baddeleyite-type hafnium(IV) oxide, Nb-on-Hf substitution, spin magnetic moments of 1 and 2 μB in charge states 0 and -1, respectively by r2SCAN (remark: this method missed its lab check) -> transition level ε(0/-1) measured from the VBM 3.76 eV, transition level ε(0/-1) measured down from the CBM 0.83 eV